Simulation summary

formula & space group & case & measured & theory & remark & result \\
\hline
VCu & Pmma & - & - & r2SCAN meta-GGA & - & volume 12 Å^3/atom \\
AlCu4Sc5 & - & film, in (101) orientation,, thickness ≈ 13 Å, indexed as {510} in the underlying cubic cell, Ag substituted for the outermost Cu & - & HSE06 hybrid DFT & - & electronic density of states near the Fermi level (within about 0.2 eV) 0.481 states/eV per atom; DOS spin polarization near E_F -3.48 %; maximum atom-resolved spin moment 0.269 μB \\
AlMoV6 & Pm-3 & neutral molybdenum antisite on the vanadium site, 32-atom supercell, referenced to the pure elements & - & PET-OMat-S (machine-learned potential) & - & E_f 0.0 eV \\
ZnCd2MgTeS3 & Cm & - & - & HSE06 hybrid DFT & - & enthalpy of mixing ΔH_mix from the P-42m end members MgCd2ZnTe4 and MgCd2ZnS4 38.97 meV atom⁻¹ \\
Mo3Zn2O8 & P63mc & lead on the molybdenum site, 1-in-6 replacement & - & DFT (PBEsol) & doubtful: this method may have relaxed the cell to another structure than the given one & electronic density of states near the Fermi level (within about 0.4 eV) 0.162 states/eV per atom \\
Pt4Co3W2(110) & C2/m & 10.3-Å-thick slab & - & r2SCAN meta-GGA & - & net magnetic moment μ 0.4 μB/atom \\
SnIn2GeTe4 & P2/m & bismuth on the tellurium site (next to 2 Ge, 3 In and 1 Sn), x_Bi = 12.5% & - & LDA (VWN) & - & electronic density of states near the Fermi level (within about 0.4 eV) 0.451 states/eV per atom \\
CuZrGeAs & P4/nmm & nickel on the copper site, 1-in-8 replacement & - & r2SCAN+rVV10 & - & substitutional energy -0.4 eV \\
Ni12Pt2Si7 & P-6 & - & - & r2SCAN meta-GGA & - & electronic density of states near the Fermi level (within about 0.4 eV) 0.414 states/eV per atom \\
Au5La4Ca & P4/mmm & - & - & mTASK & - & electronic density of states near the Fermi level (within about 0.2 eV) 0.606 states/eV per atom \\
Nb4Ti & C2/m & - & - & HSE06 hybrid DFT & - & electronic density of states near the Fermi level (within about 0.2 eV) 1.121 states/eV per atom \\
Sr6ZnIn & C2/m & Y substituting for Sr (12-fold site), 1 in 24 & - & BEEF-vdW & - & electronic density of states near the Fermi level (within about 0.4 eV) 1.016 states/eV per atom \\
ScZrSi & P31m & Ge substituting for Si (next to 6 Sc and 3 Zr), 1 in 18 & - & HSEsol & - & electronic density of states near the Fermi level (within about 0.4 eV) 0.760 states/eV per atom \\
Au4In3SnSb4 & Cm & neutral In vacancy (next to 4 Au, 3 Sb and 3 Sn), 36-atom cell & - & BEEF-vdW & - & electronic density of states near the Fermi level (within about 0.4 eV) 0.389 states/eV per atom \\
RhTiSi(100) & Pnma & 6.2-Å-thick slab & - & PET-OMat-S (machine-learned potential) & - & surface energy σ 2.2 J/m2 \\
B1 USb & - & - & ordered moment 2.73 μB (for U) & DFT-LDA & - & electronic density of states near the Fermi level (within about 0.4 eV) 3.565 states/eV per atom; DOS spin polarization near E_F 81.36 %; maximum atom-resolved spin moment 2.181 μB \\
AlCrTaC(11-20) & P-6m2 & 6.0-Å-thick slab & - & HSE06 hybrid DFT & - & electronic density of states near the Fermi level (within about 0.2 eV) 0.280 states/eV per atom; DOS spin polarization near E_F 2.90 %; maximum atom-resolved spin moment 2.906 μB \\
SnLiS2(10-10) & R-3m & 5.4-Å-thick slab & - & DFT (PBEsol) & doubtful & work function 4.8 eV \\
HfZrBiSb & P-3m1 & - & - & PET-OMAD-S (machine-learned potential) & - & arithmetic mean of the Voigt and Reuss shear moduli 37.21 GPa; isotropic Young's modulus in the Voigt–Reuss–Hill (VRH) scheme 99.06 GPa; second-order elastic constant C11 121.0 GPa; second-order elastic constant C12 77.77 GPa; second-order elastic constant C13 89.09 GPa; second-order elastic constant C33 128.8 GPa \\
InCuSTe & Cc & antimony on the tellurium site, 1-in-8 replacement & - & PBEsol+D3 & doubtful: it includes the strain energy of another functional's geometry & substitutional energy 0.9 eV \\
rock-salt PbSe & Fm-3m & - & band gap 0.28 eV (cubic, direct) & MS-PBEl & - & calculated widest gap in the density of states around E_F 0.499 eV; calculated energy gap between occupied and unoccupied states 0.499 eV \\
Ga4BaO7 & C2/c & neutral vacant oxygen site (site 4 of 4), 24-atom supercell, referenced to the pure elements & - & DFT (PBEsol) & - & E_f 4.5 eV \\
PtCoRh2La6 & R3 & - & - & optB88-vdW & - & electronic density of states near the Fermi level (within about 0.4 eV) 0.710 states/eV per atom \\
CaPdGa2Si & C2 & - & - & vdW-DF-C09 & - & electronic density of states near the Fermi level (within about 0.4 eV) 0.309 states/eV per atom \\